Calculated properties

Na2ZnSiTe4 (I-4, No. 82), under 2 GPa pressure by HSE06 hybrid DFT (remark: doubtful: it relaxed to a cell whose proportions differ from the given one's by over 8%) -> calculated electronic band gap 2.1 eV
filled beta-cristobalite-type CsTaN2 (Fd-3m) by r2SCAN meta-GGA -> V/N 22 A^3/atom
ordered Rb0.5K0.5BaP (P-4m2, No. 115) by PET-OMat-S (machine-learned potential) -> V/N 39 A^3/atom
C7H3F2N (P21/m, No. 11) by G0W0+BSE -> Eb (lowest direct exciton) 1.849 eV, E_opt (first bright exciton) 4.332 eV, n(589 nm) with excitonic effects 1.672
Fe2V2O7 (C2/c, No. 15) by r2SCAN meta-GGA -> V/N 13 A^3/atom
K3SeO4F (I4/mcm, No. 140), shear strain of +1.5% between the [100] and [001] directions by PET-OMat-S (machine-learned potential) -> total energy per atom referenced to zero strain 0.241 meV atom⁻¹, shear stress component 0.284 GPa
Pb5Ge2Sn3 (Imm2), +1% biaxial strain in the (010) plane by r2SCAN meta-GGA -> distance from Sn to its farthest first-shell neighbor 2.925 angstrom, out-of-plane strain normal to (010) -0.834 %
AgCuCl6 (R-3, No. 148), under 1.5 GPa pressure by PBEsol+U -> DOS near EF (about ±0.2 eV) 0.944 states/eV per atom
SnGeTe3 (P-31m, No. 162) by HSE06 hybrid DFT -> DOS near EF (about ±0.2 eV) 0.317 states/eV per atom
Ru5RhPt2 (P3m1, No. 156), +0.75% [11-20] uniaxial strain by mBEEF -> calculated electronic band gap 0.0 eV
Ba3PbS4 (P4/mmm, No. 123) by GGA-PBEsol -> E_f -1.7 eV per atom
Rb2LiCdF6 (Fm-3m, No. 225), (001)-plane biaxial strain: +1% by GGA-PBEsol -> calculated electronic band gap 0.0 eV
AuTaBr6 (R-3, No. 148), under 2 GPa pressure by GGA-PBEsol -> electron effective mass 0.94 m_e
V6TeSe (P3) by r2SCAN meta-GGA -> unit-cell parameter a 6.786 angstrom, cell parameter along the c axis 8.308 angstrom, D_calc 7.701 g/cm3, avg. NN distance rNN 2.457 angstrom, shortest V–X distance (X in the first shell) 2.374 angstrom, distance from V to its farthest first-shell neighbor 3.065 angstrom
W2ReTe4Se2 (P3m1, No. 156) by DFT-LDA (remark: doubtful) -> magnetic moment 0.0 μB per atom
FeInO4 (I41md, No. 109), with the lattice vectors of FeAlO4 by HSE06 hybrid DFT -> calculated electronic band gap 1.6 eV